{"compound": "gaseous Fe(hfac)2", "system": "hfac: hexafluoroacetylacetonato", "method": "ωB97M(2)//PBE0-D3(BJ)", "triplet energy relative to the quintet [kJ/mol]": 32.1}